a stack of nitrided SiO2 on Si(110), interface 2
functional: r2SCAN
remark: one small model of the interface; the same calculation in HSE06 missed its lab check
ΔE_V = E_V(Si) − E_V(a-SiO2): 3.07 eV
conduction band offset, E_C(a-SiO2) − E_C(Si): 2.53 eV

ZrS2/Ga2Se3 heterobilayer with polar α-In2Se3-type Ga2Se3, 1×1 on 1×1 cells, the polar layer strained to fit, the polar layer's dipole away from ZrS2, which lies on its sixfold side
functional: rev-vdW-DF2 with spin-orbit coupling
remark: not checked against measurements
E_v(ZrS2) − E_v(polar layer): -0.699 eV
ZrS2 VB edge position relative to E_vac below the polar layer: -5.349 eV
conduction band offset ΔE_c (ZrS2 minus polar layer): -0.554 eV
conduction band edge E_c of ZrS2 with respect to the vacuum level beneath the polar layer: -4.297 eV

ZrSe2/Ga2Se3 heterobilayer with polar α-In2Se3-type Ga2Se3, 1×1 on 1×1 cells, the polar layer strained to fit, the polar layer's dipole away from ZrSe2, which lies on its sixfold side
functional: optB86b-vdW
remark: not checked against measurements
E_v(ZrSe2) − E_v(polar layer): 0.342 eV
ZrSe2 VB edge position relative to E_vac below the polar layer: -4.583 eV
conduction band offset ΔE_c (ZrSe2 minus polar layer): -0.362 eV
conduction band edge E_c of ZrSe2 with respect to the vacuum level beneath the polar layer: -4.217 eV

HfO2/SiO2 bilayer on Si(110), interface 2, the first interface of SiO2 with HfO2
functional: TASK
remark: one small model of the interface; the same calculation in HSE06 missed its lab check
valence band offset, E_V(a-SiO2) − E_V(a-HfO2): -0.87 eV
conduction band minimum of amorphous HfO2 relative to the conduction band minimum of amorphous SiO2: -2.31 eV

stack of SiO2 on 4H-SiC(1-100), interface 2
functional: HISS
remark: one small model of the interface; the same calculation in HSE06 missed its lab check
valence band offset (VBM of 4H-SiC less that of amorphous SiO2): 2.81 eV
conduction band offset (CBM of amorphous SiO2 less that of 4H-SiC): 2.06 eV

amorphous HfO2/Al2O3 bilayer with both layers amorphous, interface 2
functional: TASK
remark: one small model of the interface; the same calculation in HSE06 missed its lab check
valence band offset, E_V(a-HfO2) − E_V(a-Al2O3): -0.32 eV
conduction band minimum of amorphous Al2O3 relative to the conduction band minimum of amorphous HfO2: 1.12 eV